Simulation summary

Within DFT (r2SCAN), HfTiVSi2Ge (Pmmn) (remark: doubtful: the cell and its end members may not have kept one structure) is found to have a ΔH_mix relative to Ti2VSi2Ge (Cmmm) and Hf2VSi2Ge (Cmmm) of 10.41 meV/atom. V2TiHf3Si4Ge2 (Pmm2, orthorhombic) was studied in PET-OMat-S (machine-learned potential) (remark: doubtful: the cell and its end members may not have kept one structure), where its ΔH_mix relative to Ti2VSi2Ge (Cmmm) and Hf2VSi2Ge (Cmmm) equals 9.885 meV/atom.